Simulation summary

formula; symmetry; functional; calculated Eg [eV]
GaSbO4; P-421m; r2SCAN; 1.90